Simulation summary

Within ωB97X-D3(BJ), the gas-phase oxidative addition Pt(acac)2 + NH3 → PtH(acac)2(NH2) (acac: acetylacetonate) is found to have a q(Pt) (Hirshfeld, reactant 1) of 0.34 e, a length of the reacting N–H bond in the second reactant of 1.01 angstrom, a Mayer's bond order for the reacting nitrogen-hydrogen bond in the second-listed reactant of 1.00 and a nitrogen partial charge in reactant 2 (Hirshfeld scheme) of -0.33 e.

Within ωB97X-D3(BJ), the gas-phase oxidative addition Pt(CH3)2(cod) + Si2H6 → Pt(SiH3)2(CH3)2(cod) (cod: 1,5-cyclooctadiene) is found to have a q(Pt) (Hirshfeld, reactant 1) of 0.36 e, a d(Si–Si) of the reacting bond in the second reactant of 2.33 angstrom, a bond order (Mayer) of the second reactant's Si-Si bond involved in the reaction of 0.95 and a Hirshfeld atomic charge of Si at the reaction center in reactant 2 of 0.2 e.

the gas-phase reaction of Pt(CH3)2 with N2H4 giving the oxidative-addition product Pt(CH3)2(NH2)2 was studied in ωB97X-D3(BJ), where its q(Pt) (Hirshfeld, reactant 1) equals 0.17 e, its d(N–N) of the reacting bond in the second reactant equals 1.42 angstrom, its bond order (Mayer) of the second reactant's N-N bond involved in the reaction equals 1.08 and its Hirshfeld atomic charge of N at the reaction center in reactant 2 equals -0.23 e.

Within ωB97X-D3(BJ), the gas-phase oxidative addition Pt(acac)2 + Si2H6 → Pt(SiH3)2(acac)2 (acac: acetylacetonate) is found to have a q(Pt) (Hirshfeld, reactant 1) of 0.34 e, a d(Si–Si) of the reacting bond in the second reactant of 2.33 angstrom, a bond order (Mayer) of the second reactant's Si-Si bond involved in the reaction of 0.95 and a Hirshfeld atomic charge of Si at the reaction center in reactant 2 of 0.2 e.

Within ωB97X-D3(BJ), the gas-phase oxidative addition Pt(CH3)2 + SiH4 → PtH(SiH3)(CH3)2 is found to have a q(Pt) (Hirshfeld, reactant 1) of 0.17 e, a length of the reacting Si–H bond in the second reactant of 1.48 angstrom, a Mayer's bond order for the reacting silicon-hydrogen bond in the second-listed reactant of 0.96 and a silicon partial charge in reactant 2 (Hirshfeld scheme) of 0.29 e.

Within ωB97X-D3(BJ), the gas-phase oxidative addition PtCl2(CO)2 + HI → PtHCl2I(CO)2 is found to have a q(Pt) (Hirshfeld, reactant 1) of 0.33 e, a length of the reacting I–H bond in the second reactant of 1.61 angstrom, a Mayer's bond order for the reacting iodine-hydrogen bond in the second-listed reactant of 0.99 and an iodine partial charge in reactant 2 (Hirshfeld scheme) of -0.06 e.

the gas-phase reaction of PtCl2(CO)2 with N2H4 giving the oxidative-addition product Pt(NH2)2Cl2(CO)2 was studied in ωB97X-D3(BJ), where its q(Pt) (Hirshfeld, reactant 1) equals 0.33 e, its d(N–N) of the reacting bond in the second reactant equals 1.42 angstrom, its bond order (Mayer) of the second reactant's N-N bond involved in the reaction equals 1.08 and its Hirshfeld atomic charge of N at the reaction center in reactant 2 equals -0.23 e.

the gas-phase reaction of PtCl2(CO) with Si2H6 giving the oxidative-addition product Pt(SiH3)2Cl2(CO) was studied in ωB97X-D3(BJ), where its q(Pt) (Hirshfeld, reactant 1) equals 0.41 e, its d(Si–Si) of the reacting bond in the second reactant equals 2.33 angstrom, its bond order (Mayer) of the second reactant's Si-Si bond involved in the reaction equals 0.95 and its Hirshfeld atomic charge of Si at the reaction center in reactant 2 equals 0.2 e.

the gas-phase oxidative addition Pt(CH3)2 + Si2H6 → Pt(SiH3)2(CH3)2 was studied in ωB97X-D3(BJ), where its q(Pt) (Hirshfeld, reactant 1) equals 0.17 e, its d(Si–Si) of the reacting bond in the second reactant equals 2.33 angstrom, its bond order (Mayer) of the second reactant's Si-Si bond involved in the reaction equals 0.95 and its Hirshfeld atomic charge of Si at the reaction center in reactant 2 equals 0.2 e.